rev-vdW-DF2 gives trigonal SSeZr (space group P3m1, #156) a formation energy of -1.54 eV per atom.